Q: What does PBEsol give for Li2ZnGeS4 (Fmm2) (remark: doubtful: it relaxed to a cell whose proportions differ from the given one's by over 8%)?
A: The theoretical electronic band gap is 2.04 eV.
In the lab, Li2ZnGeS4 (α, orthorhombic) shows a band gap of 4.07 eV.